Simulation summary

O12Sr4Ti3V (I4/mmm) by r2SCAN+U shifted to the HSE06 gap → linear absorption coefficient (direct transitions, 589 nm) 0.00 per μm, ideal PCE at 0.5 μm absorber thickness (direct transitions only) 5.3 %
Se4Tl3V (I-43m) by r2SCAN+rVV10 shifted to the HSE06 gap → linear absorption coefficient (direct transitions, 589 nm) 0.00 per μm, ideal PCE at 0.5 μm absorber thickness (direct transitions only) 16.3 %
O6Ra2RhSr (Fm-3m) by r2SCAN shifted to the HSE06 gap → linear absorption coefficient (direct transitions, 589 nm) 32 per μm, ideal PCE at 0.5 μm absorber thickness (direct transitions only) 23.1 %
Ba2PuTaO6 (Fm-3m) by r2SCAN shifted to the HSE06 gap → linear absorption coefficient (direct transitions, 589 nm) 9.4 per μm, ideal PCE at 0.5 μm absorber thickness (direct transitions only) 22.1 %